Computed values

With hybrid DFT (HSE06), we obtain for a Zr_La-F_O pair in hexagonal lanthana (charge -1, spin 1/2, on the O site with 6 La at a mean 2.73 Å, about C1 symmetry, nucleus: La with 7 O at 2.31 to 2.78 Å, 6.68 Å from the atom with the most spin) (remark: the cell is far too small for this state; the isotropic part lacks core polarization) a principal ¹³⁹La hyperfine value (smallest in size) of 18.8 MHz, a principal ¹³⁹La hyperfine value (middle in size) of 19.6 MHz and a principal ¹³⁹La hyperfine value (largest in size) of 19.7 MHz.